The (10-10) surface of SnKAs (P6<sub>3</sub>mc, #186) was studied in r2SCAN+rVV10, where its surface energy σ equals 0.6 J/m2.

Within r2SCAN+rVV10, Al<sub>5</sub>Mg<sub>3</sub>Ca<sub>4</sub> (P6<sub>3</sub>/mmc, #194) is found to have a B<sub>0</sub> of 47 GPa.

SrGa<sub>2</sub>Se<sub>4</sub>O<sub>12</sub> (P-1, #2) (start: r²SCAN) was studied in GW (G₀W₀@r2SCAN), where its calculated band gap equals 6.9 eV.

Within r2SCAN+rVV10, SnBa<sub>4</sub>S<sub>5</sub> (I4, #79) is found to have a rigidity modulus of 20 GPa and an elastic modulus (E) of 53 GPa.